Formula & Space group & Case & Method & Result \\
\hline
orthorhombic BaPtZn₄ & Pmma, orthorhombic & - & DFT-LDA & DOS within ~0.4 eV of EF 0.454 states/eV per atom \\
W2Mo2GeSi7 & P4mm & - & GGA-PBEsol & DOS within ~0.4 eV of EF 0.146 states/eV per atom \\
cubic MgGa₅O₈ & F4̄3m, cubic & - & r2SCAN meta-GGA & DOS within ~0.4 eV of EF 0.083 states/eV per atom \\
tetragonal ordered Sr₂Sb₀.₅As₀.₅ & P4/mmm, tetragonal & Ca dopant on a Sr site, on 1 of 16 sublattice sites & HSE06 hybrid DFT & DOS within ~0.4 eV of EF 0.417 states/eV per atom \\
rhombohedral Mn₃Co₂Te₆ & R3̄, rhombohedral & - & GGA-PBEsol & DOS within ~0.4 eV of EF 0.787 states/eV per atom; spin polarization P close to the Fermi level -10.36 %; Hill-averaged shear modulus GH 37.05 GPa; aggregate Young's modulus Y (VRH) 93.33 GPa; C11 102.6 GPa; C12 35.01 GPa \\
monoclinic ordered Hf₀.₅ZrTi₀.₅CN & C2/m, monoclinic & - & GGA-PBEsol & DOS within ~0.4 eV of EF 0.306 states/eV per atom; enthalpy of mixing ΔH_mix from the R3̄m end members HfTi₃C₂N₂ and HfZr₃C₂N₂ 35.66 meV atom⁻¹ \\
trigonal ordered PtS₀.₂Se₀.₈Te & P3m1, trigonal & neutral Te vacancy (site 4 of 5), cell size N_atoms = 45 & optB88-vdW & DOS within ~0.4 eV of EF 0.367 states/eV per atom \\
VMo7 & R-3m & Nb substituting for V, 1 in 4 & r2SCAN+SOC & DOS within ~0.4 eV of EF 0.522 states/eV per atom \\